| Crystal | Space group | System | Theory | Remark | ΔE relative to P2/c [meV atom⁻¹] |
|---|---|---|---|---|---|
| M'-type YTaO$_4$ | - | input structure: Pc, No. 7 | r2SCAN | - | 0.00 |
| SnGe | P6$_3$mc | - | LDA+SOC | doubtful: it includes the strain energy of another functional's geometry | -53.14 |
| SiSn | P63mc | - | PET-OMAD-S (machine-learned potential) | - | -65.23 |